Q: What does PBE give for cubic TiFeH6 (space group F-43m)?
A: The computed lowest direct bandgap is 1.86 eV.

Task: estimate the HSE06 result for monoclinic HfGeS3 (space group P21/m).
Answer: computed energy gap 1.30 eV

Task: estimate the a study of an altermagnet's splitting in HSE06 (with r2SCAN's k-mesh correction) result for monoclinic K3CuMn2Te4 (space group Cm) (remark: from a coarse k-mesh).
Answer: HSE06-calculated average altermagnetic (AM) splitting of opposite-spin bands 0.084 eV

Task: estimate the r2SCAN+rVV10 result for monoclinic Sr2ScRuO6 (space group P21/c).
Answer: mean atomic volume 12.6 A^3/atom